{"compound": "HoAl3", "space_group": "R-3m", "method": "r2SCAN meta-GGA", "K0 [GPa]": 83}
{"compound": "Hf2VSe6", "space_group": "C2/m", "method": "r²SCAN+rVV10", "relative change in magnetic moment per unit volumetric strain, (dM/M)/(dV/V)": -0.12, "B [GPa]": 26.6}
{"compound": "K5Bi2F12", "space_group": "C2/m", "method": "r2SCAN meta-GGA", "N(EF) with SOC [per eV per atom]": 0.22}
{"compound": "MnPt3", "space_group": "Cmmm", "method": "r2SCAN meta-GGA", "Fermi-level density of states [per eV per atom]": 0.80}
{"compound": "Tm(NO3)3", "space_group": "P21/c", "method": "r²SCAN+rVV10", "K0 [GPa]": 29}
{"compound": "Hf4GaGe7", "space_group": "I-4m2", "method": "r2SCAN meta-GGA", "imaginary dielectric function ε2 (interband only) at 3 eV": 22, "imaginary dielectric function ε2 (interband only) at 5 eV": 14}
{"compound": "Cs2MnVS4", "space_group": "Fddd", "method": "r²SCAN+rVV10", "absolute value of eQV_zz/h at the manganese nucleus [MHz]": 32.3, "highest Mn NQR frequency [MHz]": 9.68, "Vzz(V) [×10²¹ V/m²]": -7.33, "vanadium electric field gradient (EFG) asymmetry parameter": 0.07, "absolute value of eQV_zz/h at the vanadium nucleus [MHz]": 9.21, "highest V NQR frequency [MHz]": 1.97}
{"compound": "HfNbRh6", "space_group": "P4/mmm", "method": "r2SCAN meta-GGA", "free-carrier plasma frequency [eV]": 5.51, "rms Fermi velocity ⟨v_F²⟩^(1/2) [×10⁵ m/s]": 5.54, "interconnect figure of merit ρλ [×10⁻¹⁶ Ω m²]": 9.65, "lowest plasma frequency ωp [eV]": 5.03, "largest principal plasma frequency [eV]": 5.74, "ρ0λ along the best axis [×10⁻¹⁶ Ω m²]": 9.09}